Calculations on Pm-3m CuAu3(110) on F-43m CdS(110) with r²SCAN+rVV10 (remark: this method failed a lab check: work of separation) yield a work of separation of 1.39 J/m².
Calculations on a crystalline ZrC gate electrode on amorphous HfO2, with 4.5 interfacial O atoms per nm² with r²SCAN (remark: a learned potential made the glass; this method failed its lab check) yield an effective work function of 3.368 eV.
With r²SCAN+rVV10 with HSE06 band edges, we obtain for F-43m CdSe(110) with a F-43m InAs(110) overlayer (remark: this method missed its lab check) a conduction offset (film less substrate) of -0.29 eV.
Calculations on AlN(10-10) covered by YPb3 with r²SCAN yield an interface energy of 1.20 J/m².
With r²SCAN with HSE06 band edges, we obtain for ZnO(000-1) covered by TiNi3 (remark: this method failed its lab check) an electron barrier of 0.15 eV and a hole barrier of 2.35 eV.
Calculations on R-3c Zr3O(0001) on a P-6c2 BaTiSi3O9(11-20) substrate with r²SCAN+rVV10 with HSE06 band edges (remark: this method failed a lab check: a barrier's change between two metals on one substrate) yield an electron barrier of 0.52 eV and a hole barrier of 4.54 eV.
With r²SCAN+rVV10, we obtain for a film of F-43m InP(110) on F-43m ZnTe(110) a work of separation of 1.25 J/m², a shortest distance across of 2.33 Å and an interface dipole of -0.05 eV.
With r²SCAN+rVV10, we obtain for the TiC(001)/Pb(111) interface a work of separation of 1.06 J/m², a work of adhesion (at most twice the metal's surface energy) of 0.93 J/m², a contact angle of 0 degrees and a spacing of 2.53 Å.
Calculations on F-43m GaP(110) with a F-43m ZnSe(110) overlayer with r²SCAN+rVV10 with HSE06 band edges yield a valence offset (film less substrate) of -0.48 eV.
Calculations on the Al0.375Ga0.625As/GaAs interface grown on Al0.375Ga0.625As(001) with HSE06 + spin-orbit coupling yield an electron barrier from the first layer into the second of -0.291 eV, a hole barrier from the first layer into the second of -0.223 eV, a computed first layer's gap of 1.807 eV and a computed second layer's gap of 1.293 eV.
With r²SCAN, we obtain for VCoSi on BeTe(001) an interface energy of 1.79 J/m².
Calculations on the β-Ga2O3/β-Al0.75In0.25GaO3 interface grown on β-Ga2O3(−201) with a dielectric-dependent hybrid + spin-orbit coupling yield an electron barrier from the first layer into the second of 0.544 eV, a computed first layer's gap of 5.050 eV and a computed second layer's gap of 5.527 eV.
Calculations on AlGaN2(000-1) covered by ZrNi3 with r²SCAN with HSE06 band edges (remark: this method failed its lab check) yield an electron barrier of 1.81 eV and a hole barrier of 2.38 eV.
Calculations on a film of Fm-3m Co2MnSi(111) on P6_3/mcm Sc5Si3(0001) with r²SCAN+rVV10 yield a work of separation of 3.96 J/m², a shortest distance across of 2.21 Å and a contact potential of -0.29 eV.
Calculations on W dopant on the interfacial Ti site of the TiSi(001)/Si(111) contact (2D concentration of 0.49×10¹⁴ atoms per cm²) with r²SCAN (remark: the contact is strongly strained; an idealized interface; this method failed its lab check) yield a segregation energy (from the interior of TiSi) of -0.20 eV.
Calculations on Zn3Mo on amorphous HfO2 with r²SCAN (remark: a learned potential made the glass; this method failed a lab check: effective work function on HfO₂) yield an effective work function of 3.789 eV.
Calculations on F as an interstitial at the interface of TiC(111) on 4H-SiC(0001) (3.05×10¹⁴ per cm²) with HSE (remark: a lone dopant may differ; an idealized interface; the same calculation in r2SCAN failed its lab check on Si and Ge) yield a shift of the electron barrier (doped less clean) of -0.41 eV.
With r²SCAN+rVV10, we obtain for the Al2SiO5(001)/Pt(111) interface (remark: this method failed a lab check: a work of adhesion's change between two substrates) a work of separation of 0.98 J/m², a work of adhesion (at most twice the metal's surface energy) of 0.98 J/m² and a contact angle of 122 degrees.
Calculations on Im-3m Li(100) on I4/m Zr5Te4(110) with r²SCAN+rVV10 yield a work of separation of 0.92 J/m², a shortest distance across of 2.63 Å and a contact potential of -0.50 eV.
With r²SCAN+rVV10 with HSE06 band edges, we obtain for F-43m ZnS(110) with a Cmce KO(110) overlayer a valence offset (film less substrate) of 1.33 eV and a conduction offset (film less substrate) of 2.17 eV.
With r²SCAN, we obtain for Ge(100) covered by Ti3Pd5 an interface energy of 0.41 J/m².
Calculations on MnPd3 on ZnO(0001) with r²SCAN with HSE06 band edges (remark: this method failed its lab check) yield an electron barrier of 0.54 eV and a hole barrier of 1.96 eV.
Calculations on Fd-3m Ge(110) with an I-42d CuGaSe2(110) overlayer with r²SCAN+rVV10 with HSE06 band edges (remark: this method missed its lab check) yield a conduction offset (film less substrate) of -0.18 eV.
Calculations on W(110) on Si2N2O(010) (sinoite structure) with r²SCAN+rVV10 with HSE06 band edges yield an electron barrier of 3.89 eV.